formula & case & functional & remark & result \\
\hline
reaction Ru(C2H5)Cp(CO)2* → Ru(cyclo[CCHCHCHCH])(C2H5)(CO)2* + H* on Ru(0001) precovered with 5.0 O per nm² & slab cell with a surface area of 1.59 nm² & r2SCAN+rVV10//rev-vdW-DF2 & the same calculation in rev-vdW-DF2 missed its lab check on clean surfaces' barriers & Ea from the adsorbed reactant 0.41 eV; transition-state energy relative to the gas-phase reactant -2.19 eV; change in apparent activation energy relative to the clean surface, both measured from the gas phase 0.98 eV \\
decomposition of surface-bound CH3C to surface-bound CH2C and hydrogen adatom on Mo(321) & - & r2SCAN+rVV10//rev-vdW-DF2 & the same calculation in rev-vdW-DF2 missed its lab check & Ea from the adsorbed reactant 0.27 eV \\